I in Cu at 550 K | r²SCAN | free energy change per solute atom on segregation from the bulk to grain boundaries -1.29 eV | segregation energy at the most favourable site -1.49 eV | excess volume per solute atom 16.4 Å^3